| Compound | Symmetry | System | Functional | Result |
|---|---|---|---|---|
| La2Ni4InGa3 | P-4m2 | neutral La interstitial, 30-atom cell | HSE06 hybrid DFT | near-Fermi-level density of states (DOS, window half-width ≈ 0.4 eV) 0.447 states/eV per atom |
| In₅NAs₃Sb | Cm | - | DFT (PBEsol) | near-Fermi-level density of states (DOS, window half-width ≈ 0.4 eV) 0.107 states/eV per atom |
| rocksalt ScN | - | Re_Sc, 3.7% Re-doped | DFT (PBEsol) | near-Fermi-level density of states (DOS, window half-width ≈ 0.4 eV) 0.128 states/eV per atom |
| Cu₃Sn | P6₃/mmc | - | rMS-RPBEl | near-Fermi-level density of states (DOS, window half-width ≈ 0.4 eV) 0.263 states/eV per atom |
| CaY₂SnN | P4/mmm | - | r2SCAN+D3(BJ) | near-Fermi-level density of states (DOS, window half-width ≈ 0.4 eV) 0.385 states/eV per atom |
| La₂Pd₃AlSi₄ | P4̄m2 | - | r2SCAN meta-GGA | near-Fermi-level density of states (DOS, window half-width ≈ 0.4 eV) 0.326 states/eV per atom |
| Ti₂C | I4₁/amd | - | AM05 | near-Fermi-level density of states (DOS, window half-width ≈ 0.4 eV) 0.530 states/eV per atom |
| SrNi₂Si₂ | I4/mmm | Vac_Sr×, 25-atom supercell | LDA (VWN) | near-Fermi-level density of states (DOS, window half-width ≈ 0.4 eV) 0.595 states/eV per atom |
| V6AlGe | Pm-3 | - | HISS | near-Fermi-level density of states (DOS, window half-width ≈ 0.4 eV) 0.678 states/eV per atom; near-E_F spin polarization -47.81 %; largest local spin magnetic moment μ_spin 0.363 μ_B |
| ScPt2Zn | P4/mmm | - | DFT-LDA | near-Fermi-level density of states (DOS, window half-width ≈ 0.4 eV) 0.277 states/eV per atom |
| RuAsO₄ | I4₁md | Vac_Ru×, 24-atom supercell | DFT (PBEsol) | near-Fermi-level density of states (DOS, window half-width ≈ 0.4 eV) 0.376 states/eV per atom |
| CrIn₂Se₄ | Imma | - | DFT (PBEsol) | near-Fermi-level density of states (DOS, window half-width ≈ 0.4 eV) 0.313 states/eV per atom; near-E_F spin polarization -1.56 %; largest local spin magnetic moment μ_spin 3.039 μ_B |